First-principles data

formula & space group & system & theory & remark & result \\
\hline
MgScPdCu & F-43m & - & BEEF-vdW & - & cell volume per atom 17.2 A^3/atom \\
RbK3Na4S4 & I4mm & - & AM05 & - & mixing energy relative to KNaS and RbNaS in the P4/nmm structure 2.096 meV per atom \\
LiZrSe2 & P-3m1 & - & r2SCAN+SOC & - & density of states N(E) averaged over approximately E_F ± 0.2 eV 0.408 states/eV per atom; mean carrier speed at the Fermi energy 5.133 10⁵ m/s \\
TiCu3 & Pmmn, #59 & - & HSE & - & cell volume per atom 12.9 A^3/atom \\
HfTi4Mn & C2/m, #12 & (001) in-plane biaxial strain of -3.6%, no out-of-plane cell relaxation & HSE & - & theoretical E_g 0.00 eV \\
Rb2PbZnF6 & Fm-3m, #225 & at 2.5 gigapascals & HSE & - & theoretical minimum direct band gap 6.274 eV \\
SnB2TiO6 & R-3, #148 & (11-20) biaxial strain, ε = +0.8% & rev-vdW-DF2 & - & theoretical minimum direct band gap 2.089 eV \\
WRuNi2 & I4/mmm, #139 & - & r²SCAN & - & lattice parameter along the a axis 3.639 Å; c 7.544 Å; volumetric mass density 13.38 g cm⁻³; mean nearest-neighbour distance 2.573 Å \\
Cd2Zn2S3Te & P3m1 & - & GGA-PBEsol & - & G_H 19.71 GPa; isotropic Young's modulus in the Voigt–Reuss–Hill (VRH) scheme 53.13 GPa; elastic modulus C11 81.34 GPa; elastic modulus C12 44.96 GPa; elastic modulus C13 40.06 GPa; elastic modulus C33 114.7 GPa \\
ScPt2Zn3 & P6/mmm, #191 & - & HISS & - & theoretical E_g 0.00 eV \\
Pb2CoZnO2Se2 & P3m1, #156 & - & HISS & not the ground state & θ_D^el 227.3 K \\
Ba3CaTe4 & P4/mmm & - & r²SCAN & - & electron effective mass m* 0.39 mₑ \\
Tl2In2Br5Cl & P1, #1 & - & GGA-PBEsol & doubtful & electron effective mass m* 0.39 mₑ \\
Nb2MnRu & Fm-3m, #225 & - & HSE12 & without LO-TO splitting & ω_max(Γ) 265 cm-1 \\
Be2Zn3S3Se2 & R3m, #160 & - & HSE & - & theoretical minimum direct band gap 3.307 eV \\
ScY2LuO6 & P3m1 & - & GGA-PBEsol & without LO-TO splitting & ω_max(Γ) 602 cm-1 \\
CF5NS2 & P-1, #2 & at 1 gigapascals & r2SCAN+D3(BJ) & - & longest N bond length in the first coordination shell 1.218 Å; volumetric change -7.806 % \\
TaNb2V2N5 & P3m1, #156 & - & BEEF-vdW & - & E_f -1.04 eV per atom \\
RbCdIrBr4Cl2 & C2, #5 & - & LDA & - & hole effective mass m_h* harmonically averaged over directions 1.822 mₑ; mixing energy relative to RbCdIrCl6 and RbCdIrBr6 in the P312 structure -2.192 meV per atom; frequency of the highest optical mode at Γ in the computed cell 336.8 cm-1 \\
InGeS3 & P-31m, #162 & - & rVV10 & - & E_f -0.53 eV per atom \\
Ba2SrMg2As4 & C2/m & - & PET-OMat-S (machine-learned potential) & - & bulk modulus B_0 39 GPa \\
Ba3SrTa2O9 & P-3m1, #164 & - & r²SCAN & - & theoretical E_g 3.99 eV \\
La3Y3Zn3Mg2Al & Imm2, #44 & - & TM & doubtful: it includes the strain energy of another functional's geometry & E_f -0.21 eV per atom \\
ZrPd2 & I4/mmm, #139 & keeping the TiPd2 lattice & r²SCAN & without LO-TO splitting & ω_max(Γ) 213 cm-1 \\